Calculated properties

Crystal; Space group; System; Method; Result
AgFSrTe; P4/nmm, No. 129; gap: G0W0, wavelength: 450, thickness: 500; r²SCAN with independent particles and G0W0's gap, at long wavelengths; "zero-frequency IPA refractive index n(0) 2.39; Δn(ω→0) in the IPA 0.006"
AlCl5Cr2Se; Cm, No. 8; -; r²SCAN+rVV10; net magnetization 0.89 μB/atom
AlF5K2; P4/mmm, No. 123; -; HSE; theoretical minimum direct band gap 8.70 eV
Cr3Li4Mo5O16; Cm, No. 8; -; r²SCAN+U; volume per atom 10.7 Å³ per atom